Simulation summary

compound  space group  system  theory  D(E) averaged from about 0.2 eV below to about 0.2 eV above E_F [states/eV per atom]
Ag2Al (100) surface  C2/m  d_slab = 4.9 Å  r2SCAN meta-GGA  0.413